Calculated properties

Compound, Space group, System, Method, V/N [Å³ per atom]
Ba3ZrSn2O9, Cmmm, -1.5% biaxial strain in the (001) plane, SevenNet-0 (machine-learned potential), 14.6
Al3B5Sb8, Imm2, -, rev-vdW-DF2, 24.6